Y3InS (Cmcm), (100) surface, 3.9 Å film by DFT-HSE06 (remark: doubtful: it includes the strain energy of another functional's geometry) -> surface formation energy 1.16 J m-2
Cd2ZnSSe2 (P3m1), (11-20) facet, film 10.3 angstroms in thickness by DFT-HSE06 -> surface formation energy 0.33 J m-2
Pt2NiCuAl6 (P3m1), (11-20) surface, 6.2 Å film by SevenNet-0 (machine-learned potential) -> surface formation energy 1.06 J m-2
beta-RbCO2, (010) facet, film 5.6 angstroms in thickness by DFT (LDA) (remark: doubtful: it includes the strain energy of another functional's geometry) -> surface formation energy 1.52 J m-2
BaCuBiTe3 (P21/m), (010) facet, film 8.8 angstroms in thickness by WC (remark: doubtful: it includes the strain energy of another functional's geometry) -> surface formation energy 0.42 J m-2
Mg4Sc3Ag (P4/mmm), (110) facet, film 12.3 angstroms in thickness by SOGGA (remark: doubtful: it includes the strain energy of another functional's geometry) -> surface formation energy 1.15 J m-2
Ag8Ga (I4/mmm), (110) facet, film 12.1 angstroms in thickness by r2SCAN+SOC (remark: doubtful: it includes the strain energy of another functional's geometry) -> surface formation energy 1.06 J m-2
Sc4RhInGa2 (R-3m), (10-10) facet, film 5.5 angstroms in thickness by HSE12s (remark: doubtful: it includes the strain energy of another functional's geometry) -> surface formation energy 1.32 J m-2
Ga2AlP2Sb (Imm2), (100) facet, film 8.0 angstroms in thickness by DFT-HSE06 -> surface formation energy 0.67 J m-2
Pt2Te (P63/mmc), (11-20) facet, film 7.8 angstroms in thickness by DFT-r2SCAN -> surface formation energy 1.09 J m-2
LaTa2Fe3 (P4/mmm), (110) facet, film 8.6 angstroms in thickness by r2SCAN+rVV10 (remark: doubtful: the reference from which the result counts may be unsound) -> surface formation energy 1.68 J m-2
Ti2RuAu (P4/mmm), (110) facet, film 6.4 angstroms in thickness by DFT-r2SCAN -> surface formation energy 1.79 J m-2
LaBi2Sb2 (Cmcm), (100) facet, film 4.5 angstroms in thickness by DFT-r2SCAN (remark: doubtful: it includes the strain energy of another functional's geometry) -> surface formation energy 0.44 J m-2
Pt3AgCu8 (C2/m), (001) facet, film 12.8 angstroms in thickness by DFT-r2SCAN (remark: doubtful: the cells may differ in a second way, such as a distortion that only some of them made, so their differences needn't come from the stated change) -> surface formation energy 1.65 J m-2
Ga2AlB2As5 (R3m), (11-20) surface, 3.7 Å film by DFT-PBEsol -> surface formation energy 0.48 J m-2
Y2Al3Si2 (C2/m), (100) facet, film 14.9 angstroms in thickness by DFT-r2SCAN -> surface formation energy 1.30 J m-2
KHfO3 (C2/c), (001) facet, film 8.3 angstroms in thickness by rMS-RPBEl (remark: doubtful: it includes the strain energy of another functional's geometry) -> surface formation energy 0.77 J m-2
Sc3Ir2In3 (P-62m), (10-10) facet, film 12.8 angstroms in thickness by BEEF-vdW (remark: doubtful: it includes the strain energy of another functional's geometry) -> surface formation energy 1.45 J m-2
In4GaAs4Sb (Imm2), (100) facet, film 8.6 angstroms in thickness by DFT-HSE06 (remark: doubtful: it includes the strain energy of another functional's geometry) -> surface formation energy 0.49 J m-2
NaBTiO4 (I-4), (100) facet, film 12.3 angstroms in thickness by BLYP (remark: doubtful: it includes the strain energy of another functional's geometry) -> surface formation energy 1.72 J m-2
CaIrP (P213), (001) facet, film 9.2 angstroms in thickness by HSE12s (remark: doubtful: it includes the strain energy of another functional's geometry) -> surface formation energy 1.48 J m-2
Fe2PdNi6 (C2/m), (001) facet, film 14.3 angstroms in thickness by DFT (LDA) (remark: doubtful: it includes the strain energy of another functional's geometry) -> surface formation energy 3.45 J m-2
PbMn2Cl6 (P-31m), (10-11) facet, film 12.4 angstroms in thickness by HSE12s (remark: doubtful: it includes the strain energy of another functional's geometry) -> surface formation energy 0.17 J m-2
full-Heusler ScPd2Pb, (110) facet, film 4.7 angstroms in thickness by DFT-PBEsol -> surface formation energy 1.04 J m-2